Computed values

## Zn2AgCo (P4/mmm)
r²SCAN results
remark: With all its spins parallel, the crystal lies 89 meV per spin above this order in r2SCAN, which is far less than in the model. So its spins don't follow the model, and none of these values can be relied on
site-averaged Co spin moment (incl. induced contributions): 1.34 μ_B

## γ-elemental sulfur (P2/c)
r²SCAN+rVV10 shifted to the HSE06 gap results
refractive index extrapolated to infinite wavelength: 2.25
optical permittivity ε_opt: 5.04
refractive index at 589 nm: 2.36
Δn (long-wavelength limit): 0.350
birefringence at 589 nm: 0.411
Abbe number (ν_d): 15
measured: S (Fddd): size of the birefringence 0.291 (at 589 nm); S (orthorhombic, Fddd): refractive index 2.04 (at 589 nm)

## Ga2Cu2CaBa (P-3m1)
r²SCAN results
Im ε_inter at ħω = 3 eV: 4.4
Im ε_inter at ħω = 5 eV: 4.9

## Nb6SrRb2Cl18 (R-3)
r²SCAN+rVV10 results
energy above the convex hull: 0.0 meV per atom
E_coh: 4.41 eV atom⁻¹
D_calc: 3.69 g/cm^3